First-principles data

ordered BiSbSTe0.5Se1.5 in Cm by PET-OMat-S+D3(BJ) (machine-learned potential) → formation enthalpy -0.30 eV per atom
B2Al8P2Sb7As in Pm by DFT-HSE06 (remark: doubtful: it includes the strain energy of another functional's geometry) → formation enthalpy -0.15 eV per atom
AlVO4 in Cmcm by DFT-PBEsol → formation enthalpy -2.69 eV per atom
ordered Hf0.25Zr0.75N in P4/mmm by DFT-PBEsol → formation enthalpy -1.92 eV per atom
Y2NiZn in P4/mmm by DFT-PBEsol → formation enthalpy -0.36 eV per atom
Ca4GeTe4S in I4 by TPSS → formation enthalpy -1.47 eV per atom
AlIn3Ga2Te6 in Cm by DFT-r2SCAN → formation enthalpy -0.31 eV per atom
ordered Hf1.5Zr1.5Fe4In in Cm by PET-OMat-S (machine-learned potential) → formation enthalpy -0.18 eV per atom
Mo12Sn3Pb in Fm-3 by DFT-r2SCAN → formation enthalpy 0.15 eV per atom
Y3LuSc4In4O2 in Amm2 by DFT-r2SCAN → formation enthalpy -1.38 eV per atom
Tc2P3 in C2/m by r2SCAN+SOC (remark: doubtful: it includes the strain energy of another functional's geometry) → formation enthalpy -0.60 eV per atom
ScZr4Co5 in P4/mmm by DFT (LDA) (remark: doubtful: it includes the strain energy of another functional's geometry) → formation enthalpy -0.24 eV per atom
chalcopyrite CdSiAs2 in I-42d by DFT-PBEsol → formation enthalpy -0.10 eV per atom [expt.: formation enthalpy = -74.5 kJ/mol]
SmScSi in I4/mmm by DFT-PBEsol → formation enthalpy -0.59 eV per atom
CoPtB2 in C2/m by RPA@r2SCAN → formation enthalpy 0.00 eV per atom
Ba3TaNbCrO9 in P3m1 by DFT-r2SCAN → formation enthalpy -3.11 eV per atom